According to DFT-r2SCAN, an extra Co atom in amorphous Ta3N5 (charge +2, mean over cells' lowest sites) (remark: this method missed its lab check; a learned potential made the glass) has a separation of the cobalt atom from its closest neighbor of 2.01 Å.